{"formula": "Mo6LiNa3Se8", "sg": "P1, triclinic", "case": "neutral Se vacancy (V(Se)), Se-rich conditions", "xc": "r2SCAN", "formation energy E_f [eV]": 3.3}